DFT results

## monoclinic HfO2 (space group P2_1/c, no. 14), pair made of a Sn atom occupying a Hf lattice site and a Ca atom occupying a Hf lattice site (SnHf–CaHf)
PBE0 results
remark: some electrons of Ca_Hf–Sn_Hf(-4) may be the host's own
binding energy Eb (energy cost of separating the pair) for Ca_Hf′′ + Sn_Hf′′ → (Ca_Hf-Sn_Hf)′′′′: -0.65 eV